Simulation summary

compound; space group; case; method; remark; result
a-SiO2 with a surface OH coverage of 4.1 per nm²; -; "reaction Ru(tmm)(CO)3 → Ru(tmm)(CO)2* + CO (Ru(tmm)(CO)3 = tricarbonyl(trimethylenemethane)ruthenium) at a full inhibitor layer of (dimethylamino)trimethylsilane (bound by SiMe3(NMe2) + H* → SiC3H9* + C2H7N; 2.8 per nm²), in-plane cell area 1.45 nm²"; rev-vdW-DF2//r²SCAN+rVV10; "not checked against measurements; from a constrained structure, not a true saddle; one patch of a glass that a learned potential made; the slab has a lower form"; "TS energy relative to separated reactants 3.12 eV; surface reaction barrier starting from the adsorbed state 3.58 eV; TS energy on the inhibited surface relative to that on the uninhibited surface, each at its best site 2.03 eV"
O site occupied by H in a stack of amorphous HfO2 between two TaN(001) contacts; -; 1.7 Å from the outermost electrode layer at interface 1, site with 3 Hf + 1 Ta nearest neighbours, areal density 8.0×10¹³ cm⁻²; LAK; "one site in one model; not checked against measurements"; formation energy with the electron reservoir at the electrode Fermi level and H2 and O2 molecules as the atomic reservoirs 5.97 eV
thermal ALD of TaSi2 on Si-terminated TaSi2(10-12) from TaCp(CO)4, then Si3H8; -; doses: 10 Pa for 2 s then 100 Pa for 10 s, with 5 s purges; a mean-field microkinetic model on RPBE//rev-vdW-DF2 (worse than guessing on published processes); "this model missed its lab check; the model has no sink for the precursor's carbon, so any that stays limits growth; saturation is unsure, as dense layers rebuild the surface; no growth of TaSi2; that may be false, as this functional puts deposition too far uphill"; "net growth per cycle (GPC) of Si at 100 °C 0.00 atoms/nm²; net growth per cycle (GPC) of Ta at 100 °C 0.00 atoms/nm²; net growth per cycle (GPC) of Si at 200 °C 0.00 atoms/nm²; net growth per cycle (GPC) of Ta at 200 °C 0.00 atoms/nm²; net growth per cycle (GPC) of Si at 300 °C 0.00 atoms/nm²; net growth per cycle (GPC) of Ta at 300 °C 0.00 atoms/nm²"
amorphous In-Ga-Zn oxide (In:Ga:Zn = 10:1:1); -; "O atom (bonded to 3 In and 1 Ga; 2.51 Å from the defect) at interstitial H (charge -1; as H on metal; nearest metals In at 1.9 Å, In at 2.0 Å, Ga at 2.8 Å, Ga at 3.0 Å and In at 3.1 Å)"; DFT (r2SCAN); "such values missed their lab check; a learned potential made the glass; usually not the lowest form at this charge; the sign means little, as η is near 1"; "¹⁷O QCC (C_Q) 2.46 MHz; EFG tensor asymmetry 0.91"
wurtzite-structure AlN with 4.17% of its cation sites occupied by B; -; (0001)-oriented film at +2% biaxial strain, single Al46B2N48 special quasirandom structure, lowest unconstrained polarization-switching path found for 48 formula units; DFT (r2SCAN); not checked against measurements; ΔE_sw (switching barrier) 76.5 meV per formula unit
a free-standing (111) film of 6 cation layers cut from polar orthorhombic (Pca21) HfO2; -; polar axis c, bare; r²SCAN+rVV10; not checked against measurements; "ECoN in cation layer 1 (numbered from the positive face of the polarization) 5.6; ECoN in cation layer 2 (numbered from the positive face of the polarization) 6.7; ECoN in cation layer 3 (numbered from the positive face of the polarization) 6.6; ECoN in cation layer 4 (numbered from the positive face of the polarization) 6.6; ECoN in cation layer 5 (numbered from the positive face of the polarization) 6.7; ECoN in cation layer 6 (numbered from the positive face of the polarization) 5.7"
deposition reaction Ti(CH3)Cl3 + 6 SiHCl3 → TiSi2 + SiCl3CH3 + 3 SiCl4 + 6 HCl (solid TiSi2, all other species gaseous); -; -; r²SCAN+rVV10//rev-vdW-DF2; this method missed its lab check, putting depositions too far uphill; "ΔE_elec of reaction 3.88 eV; Gibbs free energy change at 200 °C for gaseous reactants and products each at 1 bar 2.45 eV; Gibbs free energy change at 300 °C for gaseous reactants and products each at 1 bar 2.17 eV; Gibbs free energy change at 400 °C for gaseous reactants and products each at 1 bar 1.89 eV"
BN; No. 216; Hf_B; DD-RSH-CAM; -; "nearest-neighbor Hf-N distance (charge state +1) 1.89 Å; Δr(Hf) from the lattice site, q = +1 0.03 Å; nearest-neighbor Hf-N distance (charge state 0) 1.88 Å; Δr(Hf) from the lattice site, q = 0 0.19 Å"